Task: estimate the PBEsol result for In2Al3P2As3 (Imm2, orthorhombic) (on the lattice of Ga2Al3P2As3).
Answer: mean distance to the nearest neighbour 2.386 Å and mean distance from the In site to its 4 nearest neighbours 2.499 Å

Q: What does HSE06 give for La2YLuO6 (Pm, monoclinic) (+0.8% biaxial strain in the (100) plane)?
A: The calculated band gap is 5.42 eV.

Task: estimate the PBE+D3(BJ) result for nevskite (BiSe) (P-3m1, trigonal) (+1.5% biaxial strain in the (0001) plane).
Answer: energy relative to the unstrained cell 2.904 meV/atom and mean in-plane stress, positive in tension 1.119 GPa

Task: estimate the SevenNet-0 (machine-learned potential) result for CrTiC2 (R-3m, rhombohedral).
Answer: bulk modulus 269 GPa

Q: What does SevenNet-0 (machine-learned potential) give for HfMoNi (Imma, orthorhombic)?
A: The bulk modulus is 176 GPa.

Q: What does PBE+D3(BJ) give for InTe (P63/mmc, hexagonal)?
A: The elastic constant C33 is 35.35 GPa, the elastic constant C44 is 8.83 GPa and the Poisson's ratio (Hill average) is 0.265.

Q: What does PBE give for Hf2TiC3 (P2/m, monoclinic) (-3.6% biaxial strain in the (001) plane)?
A: The density of states within about 0.4 eV of the Fermi level is 0.144 states/eV per atom.

Q: What does PET-OMAD-S (machine-learned potential) give for SnPbGeSi (Pmm2, orthorhombic) (-3% biaxial strain in the (001) plane)?
A: The volume is 28.3 Å³/atom.